| Compound | Symmetry | Case | Theory | Remark | Result |
|---|---|---|---|---|---|
| Pt2AgGa2 | P4/mbm | (100) surface, 11.1 Å film | PBEsol | - | surface energy σ 1.66 J m-2 |
| LiMoOsAl | F-43m | In substituting for Al, 1 in 8 | v2-sregTM | - | DOS near EF (about ±0.4 eV) 0.214 states/eV per atom |
| TiMo5Al2 | P-4m2 | - | vdW-DF3-opt2 | - | DOS near EF (about ±0.4 eV) 0.674 states/eV per atom |
| Sr2CaAu2 | P4/mbm | - | MACE-MPA-0 (machine-learned potential) | - | VRH shear modulus G 13.94 GPa; modulus of elasticity (Hill average) 36.32 GPa; C11 42.03 GPa; C12 20.17 GPa; C13 27.03 GPa; C33 45.49 GPa |
| Hf6ZrNbN8 | P3m1 | - | HSE06 | doubtful: it includes the strain energy of another functional's geometry | E_form -1.78 eV/atom |
| Ni6AuZn5 | P2/m | (001) face, thickness t = 18.7 Å | BEEF-vdW | - | DOS near EF (about ±0.2 eV) 0.410 states/eV per atom |
| LaVOSe2 | C2/m | (010) face, thickness t = 5.8 Å | SevenNet-l3i5 (machine-learned potential) | - | surface energy σ 0.65 J m-2 |
| D019 Ni3Al | - | neutral antisite aluminum on the nickel sublattice (Al_Ni), in the nickel-rich limit, using a cell of 24 atoms | LDA | doubtful: it includes the strain energy of another functional's geometry | formation energy E_f 0.68 eV |
| ZnV2O4 | P3m1 | neutral vacancy on the oxygen sublattice (v_O) (site 5 of 12), 42-atom supercell | PBEsol+SOC | - | DOS near EF (about ±0.4 eV) 0.597 states/eV per atom; total magnetic moment per cell 23.85 Bohr magnetons; maximum local spin moment 1.945 Bohr magnetons; largest magnitude of the atomic orbital moment μL 0.046 Bohr magnetons |
| Fe3Co6Ni4Pd2 | Cm | - | EAM (force field) | doubtful | FeCo2Ni2–FeCo2Pd2 mixing energy (R3m endmembers as reference) 11.38 meV per atom |
| Ag2SnTe3 | Cc | As substituting for Te (site 3 of 3), 1 in 18 | r2SCAN+SOC | doubtful: it includes the strain energy of another functional's geometry | energy of substitution 0.93 eV |
| PdNi7 | Fm-3m | neutral antisite palladium on the nickel sublattice (Pd_Ni) (next to 12 Ni), 32-atom supercell | r2SCAN | - | average outward displacement of the defect's nearest neighbors 0.049 angstrom; greatest distance moved by any host atom 0.049 angstrom |
| Zr5C4N | Immm | (010) surface, 9.3 Å film | r2SCAN | - | average nearest-neighbor distance 2.270 angstrom; slab thickness between the outermost nuclei 7.024 angstrom; shortest nearest-neighbor distance 2.194 angstrom |
| ErCu2Si2 | I4/mmm | (100) face, thickness t = 3.9 Å | SOGGA | - | net spin moment 0.53 μB per atom |
| CaMg5P4 | P-3m1 | - | HSE06 | - | V/N 20.4 Å³ per atom |
| Ta2NbRu4Co5 | Pm | neutral vacancy on the ruthenium sublattice (V_Ru) (next to 6 Co, 1 Nb, 2 Ru and 3 Ta), 24-atom supercell | rVV10 | - | DOS near EF (about ±0.4 eV) 1.154 states/eV per atom |
| HfZrCTe | P-3m1 | (11-20) face, thickness t = 8.7 Å | MACE-MPA-0 (machine-learned potential) | - | surface energy σ 1.45 J m-2 |
| SrAg2Zn | R3m | (11-20) face, thickness t = 6.8 Å | LDA | doubtful: the cells may differ in a second way, such as a distortion that only some of them made, so their differences needn't come from the stated change | surface energy σ 1.10 J m-2 |
| Zr4Mn | I4/m | (101) face, thickness t = 8.9 Å | r2SCAN | - | theoretical bandgap 0.00 eV |
| CrIr5 | Cmmm | substitutional molybdenum on the chromium site (Mo_Cr), 1 of 6 replaced | r2SCAN | - | DOS near EF (about ±0.4 eV) 0.777 states/eV per atom; spin polarization around the Fermi energy 20.07 %; total magnetic moment per cell 6.346 Bohr magnetons; maximum local spin moment 2.270 Bohr magnetons |
| RhCo6 | I4/mmm | - | MS0 | - | DOS near EF (about ±0.4 eV) 0.780 states/eV per atom; spin polarization around the Fermi energy -38.02 %; maximum local spin moment 1.896 Bohr magnetons |
| La8SiSb5 | I-4 | neutral vacancy on the lanthanum sublattice (V_La) (3-fold site), 28-atom supercell | HSE06 | - | DOS near EF (about ±0.4 eV) 0.682 states/eV per atom |
| HfGeTe | P4/nmm | (100) face, thickness t = 3.8 Å | HSE06 | doubtful | electron work function 4.34 eV |
| Hf5TaRu6 | Immm | - | PBEsol | - | minimum optical phonon frequency ω_min at the Γ point (imaginary modes negative) 95.35 cm⁻¹ |
| Rb3PtH5 | P4/mbm | - | TM | - | theoretical widest band gap in the vicinity of the Fermi level 2.691 eV; theoretical energy of the lowest unoccupied state relative to the highest occupied state 2.691 eV |
| Zr2PdCu3In2 | P-4m2 | - | HSEsol | - | DOS near EF (about ±0.4 eV) 0.214 states/eV per atom |
| 3R graphite (C) | - | phosphorus on a lattice site (P_C), 1 of 64 replaced | HSE06 | doubtful: it includes the strain energy of another functional's geometry | energy of substitution 3.36 eV |
| SrAl2S4 | Cccm | substitutional tin on the aluminum site (Sn_Al), 1 of 12 replaced | AM05 | - | total magnetic moment per cell 1 Bohr magnetons; maximum local spin moment 0.245 Bohr magnetons |
| ilmenite-type NaMnCl3 | - | (10-11) face, thickness t = 5.4 Å | HSE06 | doubtful: the result may have an error that comes from the set-up or the analysis | maximum local spin moment 4.526 Bohr magnetons |
| In2Te3 | C2/m | free-standing 2D crystal, 1L nanosheet | HISS | - | conduction band minimum below the vacuum level 3.87 eV |
| CaCuAs | P-62m | (10-10) face, thickness t = 5.8 Å | MACE-MPA-0 (machine-learned potential) | - | surface energy σ 0.89 J m-2 |
| Y2Zn2Al | P4/mbm | - | PBEsol | - | E_form -0.41 eV/atom |